Calculated properties

## Ti₃SiC₂ (P6₃/mmc, hexagonal), Au diffusion by exchange with a vacancy, on Si's site, paired with a vacancy of Si
DFT (r2SCAN) results
remark: this method missed its lab check; diffusion in real samples may be far faster
activation energy of diffusion with equilibrium vacancies (against bulk Si): 2.59 eV

## N dangling bond (backed by three Ga) near the interface of Al₂O₃ on GaN(0001), 1.0 Å into the GaN from interface 2, the N face, (000-1), of GaN against Al2O3, total charge 0, reaction: N-H → bare N + H on a nearby anion
r2SCAN + harmonic transition-state theory results
remark: one path at one site in one model; only H's modes are counted; no tunnelling; not checked against measurements
kinetic isotope effect on the forward rate, hydrogen over deuterium (at 125 °C): 4.0
kinetic isotope effect on the forward rate, hydrogen over deuterium (at 400 °C): 2.4

## α-cristobalite SiO2(101) with 4.9 single silanols per nm², N atom (in C7H14HfN3; bonded to 2 H, N and Hf) of the adsorbed product of the step O-Hf(C5H5)(NMe2)2* + N2H4 → O-Hf(C5H5)(NMe2)(NHNH2)* + HNMe2 (earlier: HfCp(NMe2)3 binds at O-H and loses NMe2 as HNMe2), coverage 0.61 per nm²
PBEsol ΔSCF on r2SCAN+rVV10 geometries results
remark: its lab check passed, but had no case like this; the product may have lower forms
core-level N 1s binding energy (from the vacuum level of the adsorbate-free surface, calibrated to one measured line): 406.76 eV

## the aqueous half-reaction [VOF(OH)2] + 2 H2O + H⁺ + e⁻ ⇌ [VOF(OH)(H2O)3]
ωB97M-V/SMD//B3LYP-D4 with 12 explicit outer waters results
remark: the method's mean absolute error on like measurements is 0.19 V; a species often fell apart among outer waters; a structure keeps a stray imaginary mode
standard reduction potential vs SHE: 1.13 V